| crystal | system | functional | remark | ¹⁷O NMR quadrupolar coupling parameter C_Q [MHz] |
|---|---|---|---|---|
| amorphous InGaZnO4 (cooled at 270 K/ps) | O atom (bonded to 2 Ga and 1 Zn; 2.86 Å from the defect) at an O vacancy holding one H (charge +1; as H on metal; the missing O was bonded to 2 In and 2 Zn; nearest metals Zn at 1.8 Å, Zn at 1.8 Å, In at 2.6 Å, In at 2.7 Å and Ga at 2.8 Å) | HSE06 on r2SCAN geometries | such values missed their lab check; a learned potential made the glass | 4.80 |